| compound | space group | case | functional | remark | result | measured |
|---|---|---|---|---|---|---|
| MgLaIrGe2 | I-4m2 | - | DFT (r2SCAN) | - | density of states within about 0.2 eV of the Fermi level 0.429 states/eV per atom | - |
| Ti₅Se₈ | C2/m | - | GFN1-xTB (tight binding) | doubtful: it relaxed to a cell whose proportions differ from the given one's by over 8% | density of states within about 0.4 eV of the Fermi level 2.515 states/eV per atom | - |
| Co₆PdNi(112̄0) surface | P3m1 | 5.0 Å film | hybrid DFT (HSE06) | doubtful: the run may have ended in a false, metastable or unconverged electronic or spin state | density of states within about 0.2 eV of the Fermi level 0.196 states/eV per atom; spin polarisation near the Fermi level 14.63 %; largest spin moment on one atom 2.273 μB | - |
| Sn₂SSe₃ | P2/m | - | vdW-DF-C09 | doubtful: it includes the strain energy of another functional's geometry | energy of formation -0.43 eV per atom | - |
| ZnGaBi | F4̄3m | neutral vacant gallium site (VGa), 24-atom cell, from the pure elements | DFT-PBEsol | doubtful | defect formation energy 0.19 eV | - |
| NdY₃S₆(010) surface | P2₁/m | 5.9 Å film | DFT-PBEsol | - | net moment 0.30 μB per atom | - |
| Ca₄In₂O | I4₁/amd | - | DFT-PBEsol | - | volume 23.2 Å³ per atom | - |
| 1T-vanadium disulfide | - | antimony on the vanadium site (Sb_{V}), 1 in 9 | DFT (LDA) | - | density of states within about 0.4 eV of the Fermi level 0.716 states/eV per atom; net spin moment of the cell 0.009 μB; largest spin moment on one atom 0.011 μB | - |
| MgZn₂Te₃ | Cmc2₁ | neutral zinc on the magnesium site (ZnMg), 24-atom cell | DFT-PBEsol | - | calculated widest gap near the Fermi level 1.308 eV; calculated gap between filled and empty levels 1.308 eV | - |
| Ag₆BiPSe₈ | F4̄3m | - | N12 | - | volume 26.6 Å³ per atom | - |
| CaAlSiN3 | P21 | (100) surface, 9.8 Å film | DFT (r2SCAN) | - | calculated band gap 2.77 eV | bulk CaAlSiN3 (orthorhombic, Cmc21): band gap = 4.91 eV |
| Ti₃AlC | R3̄m | - | DFT (r2SCAN) | - | density of states within about 0.4 eV of the Fermi level 0.650 states/eV per atom | - |